{"formula": "C₁₄H₁₈O₂", "sg": "No. 2", "xc": "r²SCAN+rVV10", "second-order elastic constant C45 [GPa]": 1.3, "second-order elastic constant C46 [GPa]": 2.3, "second-order elastic constant C56 [GPa]": 0.6}